Simulation summary

orthorhombic beryllium silicon nitride in Pna21, No. 33 / DD-r2SCANH / offset of the lowest direct gap above the band gap computed with DD-r²SCANH 0.17 eV
B-Ta2O5 in C2/c / DD-r2SCANH with spin-orbit coupling / offset of the lowest direct gap above the band gap computed with DD-r²SCANH 0.22 eV
Li2MgO2 in P-3m1, No. 164 / DD-r2SCANH / offset of the lowest direct gap above the band gap computed with DD-r²SCANH 0.00 eV
ScOCl (scandium oxide chloride) in Pmmn, No. 59 / DD-r2SCANH / offset of the lowest direct gap above the band gap computed with DD-r²SCANH 0.00 eV
Na2SrMgV2O8 in P-3m1, No. 164 / DD-r2SCANH with spin-orbit coupling / offset of the lowest direct gap above the band gap computed with DD-r²SCANH 0.07 eV
Pb2CdI6 in P-31m, No. 162 / DD-r2SCANH with spin-orbit coupling / offset of the lowest direct gap above the band gap computed with DD-r²SCANH 0.00 eV
ordered ZnTe0.2Se0.8 in R3m, No. 160 / DD-r2SCANH with spin-orbit coupling / offset of the lowest direct gap above the band gap computed with DD-r²SCANH 0.00 eV
NaBiO2 in C2/c, No. 15 / DD-r2SCANH with spin-orbit coupling / offset of the lowest direct gap above the band gap computed with DD-r²SCANH 0.00 eV
Cs2W2O7 (cesium ditungstate) in C2/c, No. 15 / DD-r2SCANH with spin-orbit coupling / offset of the lowest direct gap above the band gap computed with DD-r²SCANH 0.01 eV
Sr3Be4N4Te in I4/mcm, No. 140 / DD-r2SCANH with spin-orbit coupling / offset of the lowest direct gap above the band gap computed with DD-r²SCANH 0.07 eV
K4MgCdO4 in I222, No. 23 / DD-r2SCANH with spin-orbit coupling / offset of the lowest direct gap above the band gap computed with DD-r²SCANH 0.11 eV
Au3NbTe4 in P-43m, No. 215 / DD-r2SCANH with spin-orbit coupling / offset of the lowest direct gap above the band gap computed with DD-r²SCANH 0.27 eV
PdSnF8 in C2/m / DD-r2SCANH with spin-orbit coupling / offset of the lowest direct gap above the band gap computed with DD-r²SCANH 0.14 eV
matlockite-type lead fluoride iodide / DD-r2SCANH with spin-orbit coupling / offset of the lowest direct gap above the band gap computed with DD-r²SCANH 0.00 eV
YOCl in R-3m / DD-r2SCANH with spin-orbit coupling / offset of the lowest direct gap above the band gap computed with DD-r²SCANH 0.50 eV
LaCuSe2 in P21/c / DD-r2SCANH with spin-orbit coupling / offset of the lowest direct gap above the band gap computed with DD-r²SCANH 0.00 eV